1. IrRh$_{14}$Mg in P4/mmm: r2SCAN meta-GGA colour CIELAB (L*) 92, colour CIELAB (a*) 0.00, colour CIELAB (b*) 5, colour CIELAB (C*) 5
2. Pd$_{3}$Ba$_{2}$As$_{3}$ in Immm: r2SCAN meta-GGA colour CIELAB (L*) 70, colour CIELAB (a*) -1, colour CIELAB (b*) 2, colour CIELAB (C*) 3
3. hexagonal Hf3NiPdAuAl3 in #174: r2SCAN meta-GGA colour CIELAB (L*) 78, colour CIELAB (a*) 1, colour CIELAB (b*) 2, colour CIELAB (C*) 2
4. In$_{2}$ZnMg$_{9}$ in P4/mmm: r2SCAN meta-GGA colour CIELAB (L*) 93, colour CIELAB (a*) 3, colour CIELAB (b*) 0.00, colour CIELAB (C*) 3
5. Zn$_{4}$Pt$_{3}$MgCa$_{2}$ in P$\bar{4}$m2: r2SCAN meta-GGA colour CIELAB (L*) 85, colour CIELAB (a*) -2, colour CIELAB (b*) 8, colour CIELAB (C*) 8
6. V4C3As in P63/mmc: r2SCAN meta-GGA colour CIELAB (L*) 79, colour CIELAB (a*) 3, colour CIELAB (b*) 7, colour CIELAB (C*) 8
7. ZrHf in Pmma: r2SCAN meta-GGA colour CIELAB (L*) 82, colour CIELAB (a*) -3, colour CIELAB (b*) 1, colour CIELAB (C*) 3
8. NbSi in P2$_{1}$3: r2SCAN meta-GGA colour CIELAB (L*) 76, colour CIELAB (a*) 2, colour CIELAB (b*) 4, colour CIELAB (C*) 5
9. Ru$_{2}$FrO$_{8}$ in R$\bar{3}$m: r2SCAN meta-GGA colour CIELAB (L*) 47, colour CIELAB (a*) 1, colour CIELAB (b*) -8, colour CIELAB (C*) 8
10. LaSbOSe$_{2}$ in P4/nmm: r2SCAN+rVV10 colour CIELAB (L*) 74, colour CIELAB (a*) -3, colour CIELAB (b*) 3, colour CIELAB (C*) 4
11. AlAuHf$_{2}$ in Amm2: r2SCAN meta-GGA colour CIELAB (L*) 72, colour CIELAB (a*) 4, colour CIELAB (b*) 3, colour CIELAB (C*) 5
12. Ba5Au4Zn in P4/mmm: r2SCAN meta-GGA colour CIELAB (L*) 71, colour CIELAB (a*) -2, colour CIELAB (b*) 8, colour CIELAB (C*) 8
13. SrIrN in P42/mmc: r2SCAN meta-GGA colour CIELAB (L*) 71, colour CIELAB (a*) 15, colour CIELAB (b*) -1, colour CIELAB (C*) 15
14. TaTiP$_{2}$ in P$\bar{3}$m1: r2SCAN meta-GGA colour CIELAB (L*) 76, colour CIELAB (a*) 0.00, colour CIELAB (b*) 2, colour CIELAB (C*) 2
15. Ti2MnIr in P4/mmm: r2SCAN meta-GGA colour CIELAB (L*) 83, colour CIELAB (a*) 1, colour CIELAB (b*) 1, colour CIELAB (C*) 1
16. AlIn$_{2}$Au$_{8}$ in Immm: r2SCAN meta-GGA colour CIELAB (L*) 86, colour CIELAB (a*) 1, colour CIELAB (b*) 2, colour CIELAB (C*) 3
17. Hf4NiGe4 in C2/m: r2SCAN meta-GGA colour CIELAB (L*) 75, colour CIELAB (a*) 0.00, colour CIELAB (b*) 3, colour CIELAB (C*) 3
18. AgZr$_{2}$Sc in Pmma: r2SCAN meta-GGA colour CIELAB (L*) 82, colour CIELAB (a*) -2, colour CIELAB (b*) 4, colour CIELAB (C*) 5
19. Au$_{12}$Ag$_{3}$Sb in P4/mmm: r2SCAN meta-GGA colour CIELAB (L*) 85, colour CIELAB (a*) 7, colour CIELAB (b*) 11, colour CIELAB (C*) 13
20. TaMoFe in P4/nmm: r2SCAN meta-GGA colour CIELAB (L*) 80, colour CIELAB (a*) 0.00, colour CIELAB (b*) 0.00, colour CIELAB (C*) 1
21. Au$_{4}$La$_{3}$Ba in Pm: r2SCAN meta-GGA colour CIELAB (L*) 79, colour CIELAB (a*) -3, colour CIELAB (b*) 21, colour CIELAB (C*) 21
22. CuPd$_{2}$Nb$_{3}$ in P4/mmm: r2SCAN meta-GGA colour CIELAB (L*) 82, colour CIELAB (a*) 3, colour CIELAB (b*) 11, colour CIELAB (C*) 11
23. Li8PbSn2 in R-3m: r2SCAN meta-GGA colour CIELAB (L*) 65, colour CIELAB (a*) 3, colour CIELAB (b*) -5, colour CIELAB (C*) 6
24. A-site-ordered perovskite Mn$_{4}$Cu$_{3}$EuO$_{12}$: r2SCAN+U colour CIELAB (L*) 56, colour CIELAB (a*) 2, colour CIELAB (b*) -9, colour CIELAB (C*) 9